Simulation summary

According to r2SCAN+rVV10 with HSE06 band edges, Cu_i in alpha-MoO3 (space group Pnma, orthorhombic) (remark: a lower state may be missing; a further charge may be stable) has a highest stable charge of 3 e and a lowest stable charge of 0.00 e.
According to HSE06 on r2SCAN geometries, an O atom (bonded to 2 Ga and 1 Zn at 1.81 to 1.93 Å) in amorphous Ga-Zn oxide (Ga:Zn = 2:1) (defect-free, quenched sample 5) (remark: such values missed their lab check; a learned potential made the glass) has a quadrupole coupling C_Q of ¹⁷O of 5.03 MHz.
At the r2SCAN with half a core hole level, the O atom (of those within 4 Å) whose 1s level changes most at an O vacancy (charge 0) in amorphous In-Ga-Zn oxide (In:Ga:Zn = 1:1:4) (remark: such values missed their lab check; a learned potential made the glass; some sites may ionize in a larger cell; some sites include a lasting rearrangement of the glass) shows a shift of the centroid of the O K-edge absorption (relative to the same atom without the defect, mean over 25 sites) of -0.13 eV, a shift of the centroid of the O K-edge absorption (relative to the same atom without the defect, lowest of 25 sites) of -0.64 eV, a shift of the centroid of the O K-edge absorption (relative to the same atom without the defect, highest of 25 sites) of 0.45 eV, a scatter (1σ) of the shift of the centroid of the O K-edge absorption (over 25 sites) of 0.21 eV, a shift of the centroid of the O K-edge absorption (relative to the same atom without the defect, mean over the 5 sites where it's bonded to 1 Ga and 3 Zn) of -0.08 eV and a shift of the centroid of the O K-edge absorption (relative to the same atom without the defect, mean over the 3 sites where it's bonded to 2 In and 2 Zn) of -0.03 eV.
At the r2SCAN level, an O atom (bonded to 3 In; 3.48 Å from the defect) at interstitial H (charge +1; as a hydroxyl; nearest metals Zn at 2.4 Å, In at 2.7 Å, In at 2.8 Å, In at 3.0 Å and In at 3.5 Å) in amorphous indium zinc oxide with an atomic In:Zn ratio of 5:1 (remark: not checked against measurements; a learned potential made the glass; without the cell's charged background, about 0.2 eV higher per unit of positive charge; with the core hole its sign may differ) shows an initial-state O 1s binding-energy shift (relative to its element's mean in the defect-free film) of -0.72 eV and an initial-state O 1s binding-energy shift (relative to the same atom without the defect) of -0.32 eV.
At the ωB97M-V//ωB97X-D3(BJ) level, the reaction Cr(C2H4)(CO)4⁺(g) → Cr(CO)4(g) + C2H4⁺(g) (remark: not checked against measurements; far from the other functionals; the double hybrid and the other functionals disagree; a ground state's spin is unsure) shows a dissociation energy at 0 K of 4.60 eV.
At the harmonic transition-state theory on rev-vdW-DF2 level, O3* dissociation to O2* + O* on CO/Rh(111) with 9.9 CO species/nm² (1.01 nm² cell) (remark: this method missed its lab check on clean surfaces' barriers; it may split as it lands) shows a log10 of the forward rate constant in s⁻¹ (200 °C) of 13.0, a log10 of the forward rate constant in s⁻¹ (300 °C) of 13.1 and a log10 of the forward rate constant in s⁻¹ (400 °C) of 13.1.
According to r2SCAN with half a core hole, the mean spectrum of 8 random O atoms in amorphous In-Ga-Zn oxide (In:Ga:Zn = 2:1:1) (defect-free, quenched sample 5, 1 eV broadening, energy scale calibrated to ZnO's measured peak) (remark: such values missed their lab check; a learned potential made the glass) has an onset of the O K-edge absorption (where the cross-section reaches 0.25 Mb) of 531.84 eV, a centroid of the O K-edge absorption (over 528 to 548 eV) of 538.60 eV, a peak energy of the O K-edge absorption (1st of 2 peaks) of 534.3 eV and a peak energy of the O K-edge absorption (2nd of 2 peaks) of 538.2 eV.
According to binary-encounter-Bethe (BEB) theory on G0W0 levels//ωB97X-D3(BJ), gaseous GeI3 (name: triiodogermyl radical) (remark: this method missed its lab check) has a peak total electron-impact ionization cross section of 20.6 Å².